DFT results

Task: estimate the r2SCAN meta-GGA result for an O atom (bonded to 1 Ga and 3 Zn; 2.39 Å from the defect) at interstitial H (charge +1; as a hydroxyl; nearest metals Zn at 2.3 Å, Zn at 2.3 Å, Zn at 2.5 Å, In at 2.6 Å and Ga at 2.9 Å) in amorphous InGaZnO4 (remark: not checked against measurements; a learned potential made the glass; without the cell's charged background, about 0.2 eV higher per unit of positive charge; with the core hole its sign may differ).
Answer: ΔEB(O 1s, initial state) with respect to the pristine-film O average -0.14 eV and ΔEB(O 1s, initial state) with respect to the same site in the defect-free cell 0.12 eV